First-principles data

Compound & Case & Functional & Remark & Interatomic distance across the newly formed O–Mo bond in the relaxed product [Å] \\
\hline
a-MoO$_3$ surface (4.1 OH nm⁻²) representing the native oxide of molybdenum & reaction C6H11O* + H2O → C6H12O + OH* at a full inhibitor layer of 3-hexyne (bound by hexyne + H* → C6H11*; 2.7 per nm²), cell footprint 1.46 nm² & r²SCAN+rVV10 & one patch of a glass that a learned potential made; the reference surface relaxed to a lower form & 1.85 \\